Simulation summary

MoZrPdSe6 (Cm, monoclinic), two-dimensional (2D) nanosheet, 2L by LDA (remark: doubtful) => work function 5.77 eV
Y4MgTe5 (I4/m, tetragonal), (001) surface, 9.1-Å-thick slab by r²SCAN => work function 2.77 eV
FeTi5N6 (C2/m, monoclinic), (010) surface, 13.4-Å-thick slab by HSE12s (remark: not the ground state; doubtful: this k-mesh is coarse for a metal) => work function 3.34 eV
TiMnRhGe (F-43m), (110) surface, 8.4 Å film by BEEF-vdW => work function 4.53 eV
Nb2ScSi2 (P4/mbm, tetragonal), (100) surface, 13.7-Å-thick slab by GGA-PBEsol => work function 3.95 eV
SbSe2, Bi substituting for Sb in a sheet, 1 in 12 by TASK => work function 5.34 eV
CoRuZrHf (F-43m, cubic), (110) surface, 6.7-Å-thick slab by GGA-PBEsol => work function 4.27 eV
CuPd2Ta (P4/mmm, tetragonal), (110) surface, 8.0-Å-thick slab by rMS-RPBEl => work function 4.34 eV